First-principles data

1. (101) face of α-cristobalite (SiO2) bearing 4.9 single silanols (≡Si–OH) per square nanometre, reaction O-GaMe2* + OH → O-GaMe(CH2)* + H2O (hydrogen abstraction by a radical; following O-H* + GaMe3 → O-GaMe2* + CH4; the grafted Ga is bonded to one O and one OH of the surface), 1.63 nm² cell: HSE06-D3(BJ)//r²SCAN+rVV10 (remark: not checked against measurements; no other adsorption site was searched) energy change on reactant adsorption (adsorbed minus separated) -0.54 eV